Computed values

Q: What does GGA-PBEsol give for the (11-20) surface of CdZnS2 (P3m1) (5.9 Å film)?
A: The E_vac − E_CBM is 3.86 eV.